compound & symmetry & case & functional & result \\
\hline
Li2HfWO6 & R3 & +1.5% shear strain between [0001] and [1-100] & SevenNet-0 (machine-learned potential) & energy relative to the unstrained structure 0.667 meV/atom; τ$_{shear}$ 1.280 GPa \\
ScYGaN$_{3}$ & Cm, monoclinic & - & PBEsol & formation enthalpy -1.27 eV per atom \\
Sn$_{2}$PbSi & P$\bar{4}$m2, tetragonal & with the lattice vectors of Sn$_{2}$GeSi & LDA & average DOS within approximately ±0.2 eV of the Fermi level 0.075 states/eV per atom \\
Hf$_{2}$Mo$_{2}$C$_{3}$ & R3m, rhombohedral & - & PBE & volume 12.8 Å^3/atom \\